Calculated properties

DD-PBE0 on HSE06 geometries gives the Mg–Mg complex (Mg_Hf–Mg_Hf) in o-hafnium dioxide (space group Pca21) (charge -1, spin 1/2, about C1 symmetry) (remark: this charge is never the stable one; the electron may be partly the host's own) a net spin magnetization summed over all Hf sites of 0.00 electrons, a net spin magnetization summed over all Mg sites of 0.01 electrons and a net spin magnetization summed over all O sites of 0.99 electrons.